Compound & Space group & Functional & Result \\
\hline
Ba$_{3}$Au$_{3}$O & No. 12 & DFT (r2SCAN) & n(Ba 5p) per atom summed over filled states 5.9; occupied Ba 5p band center relative to the Fermi level -13.81 eV; n(Au 5d) per atom summed over filled states 9.9; occupied Au 5d band center relative to the Fermi level -4.38 eV; n(O 2p) per atom summed over filled states 5.2; occupied O 2p band center relative to the Fermi level -3.35 eV \\
FrTl2IF2 & P21/m & r2SCAN+rVV10 & n(Tl 6s) per atom summed over filled states 1.8; VBM-referenced center of mass of the occupied Tl 6s partial DOS -3.19 eV; n(Tl 6p) per atom summed over filled states 0.7; VBM-referenced center of mass of the occupied Tl 6p partial DOS -2.72 eV; n(I 5p) per atom summed over filled states 5.4; VBM-referenced center of mass of the occupied I 5p partial DOS -0.86 eV \\
C$_{5}$H$_{8}$N$_{4}$O$_{2}$ & No. 29 & r2SCAN+rVV10 & n(C 2p) per atom summed over filled states 2.6; VBM-referenced center of mass of the occupied C 2p partial DOS -4.36 eV; n(H 1s) per atom summed over filled states 0.7; VBM-referenced center of mass of the occupied H 1s partial DOS -4.50 eV; n(O 2p) per atom summed over filled states 4.5; VBM-referenced center of mass of the occupied O 2p partial DOS -2.95 eV \\
RbScI$_{4}$ & No. 15 & r2SCAN+rVV10 & n(Rb 4p) per atom summed over filled states 6.0; VBM-referenced center of mass of the occupied Rb 4p partial DOS -10.10 eV; n(Sc 3d) per atom summed over filled states 1.6; n(I 5p) per atom summed over filled states 5.4; VBM-referenced center of mass of the occupied I 5p partial DOS -1.35 eV \\
C$_{13}$H$_{11}$ClO$_{4}$ & No. 2 & r2SCAN+rVV10 & n(Cl 3p) per atom summed over filled states 5.1; VBM-referenced center of mass of the occupied Cl 3p partial DOS -2.62 eV \\
NiZn$_{3}$ & No. 194 & DFT (r2SCAN) & n(Ni 3d) per atom summed over filled states 9.1; occupied Ni 3d band center relative to the Fermi level -1.81 eV; n(Zn 3d) per atom summed over filled states 10; occupied Zn 3d band center relative to the Fermi level -7.82 eV \\
CrCoAlB$_{2}$ & No. 38 & DFT (r2SCAN) & n(Cr 3d) per atom summed over filled states 5.3; occupied Cr 3d band center relative to the Fermi level -2.55 eV; n(Co 3d) per atom summed over filled states 7.9; occupied Co 3d band center relative to the Fermi level -2.40 eV; n(Al 3p) per atom summed over filled states 2.1; occupied Al 3p band center relative to the Fermi level -4.58 eV \\
La$_{3}$As$_{2}$S & No. 71 & r2SCAN+rVV10 & n(La 5d) per atom summed over filled states 2.0; n(La 4f) per atom summed over filled states 0.2; occupied La 4f band center relative to the Fermi level -2.28 eV; n(As 4s) per atom summed over filled states 1.5; occupied As 4s band center relative to the Fermi level -10.43 eV; n(As 4p) per atom summed over filled states 3.8 \\
Ti$_{3}$Rh$_{2}$IrGa$_{3}$ & No. 189 & DFT (r2SCAN) & n(Ga 4s) per atom summed over filled states 1.1; occupied Ga 4s band center relative to the Fermi level -7.51 eV; n(Ga 4p) per atom summed over filled states 2.4; occupied Ga 4p band center relative to the Fermi level -3.60 eV \\
Cr$_{2}$SeSBr$_{2}$ & No. 25 & r2SCAN+rVV10 & n(Cr 3d) per atom summed over filled states 4.7; VBM-referenced center of mass of the occupied Cr 3d partial DOS -2.17 eV; n(Se 4p) per atom summed over filled states 4.5; VBM-referenced center of mass of the occupied Se 4p partial DOS -2.87 eV; n(S 3p) per atom summed over filled states 4.7; VBM-referenced center of mass of the occupied S 3p partial DOS -3.00 eV \\
Y$_{2}$NiPdAl$_{4}$ & No. 38 & DFT (r2SCAN) & n(Al 3p) per atom summed over filled states 2.3; occupied Al 3p band center relative to the Fermi level -2.79 eV \\
V$_{4}$ZnSnC$_{2}$ & No. 187 & DFT (r2SCAN) & n(Sn 5p) per atom summed over filled states 2.8; n(C 2p) per atom summed over filled states 3.3; occupied C 2p band center relative to the Fermi level -4.50 eV \\
Ti$_{2}$WGe$_{6}$ & No. 21 & DFT (r2SCAN) & n(Ti 3d) per atom summed over filled states 3.1; occupied Ti 3d band center relative to the Fermi level -1.94 eV; n(W 5d) per atom summed over filled states 5.2; occupied W 5d band center relative to the Fermi level -2.81 eV; n(Ge 4s) per atom summed over filled states 1.4; occupied Ge 4s band center relative to the Fermi level -8.81 eV \\
HoOsB$_{2}$ & No. 62 & DFT (r2SCAN) & n(Ho 5d) per atom summed over filled states 2.2; occupied Ho 5d band center relative to the Fermi level -3.17 eV; n(Os 5d) per atom summed over filled states 6.8; occupied Os 5d band center relative to the Fermi level -3.22 eV; n(B 2p) per atom summed over filled states 2.5; occupied B 2p band center relative to the Fermi level -4.36 eV \\
La8AsSe4S3 & R-3m & r2SCAN+rVV10 & n(La 5d) per atom summed over filled states 2.1; n(La 4f) per atom summed over filled states 0.2; occupied La 4f band center relative to the Fermi level -2.38 eV; n(As 4s) per atom summed over filled states 1.4; occupied As 4s band center relative to the Fermi level -10.74 eV; n(As 4p) per atom summed over filled states 3.7 \\
NaLaBr$_{4}$ & No. 13 & r2SCAN+rVV10 & n(La 5d) per atom summed over filled states 1.6; n(La 4f) per atom summed over filled states 0.2; VBM-referenced center of mass of the occupied La 4f partial DOS -0.88 eV; n(Br 4p) per atom summed over filled states 5.5; VBM-referenced center of mass of the occupied Br 4p partial DOS -1.17 eV \\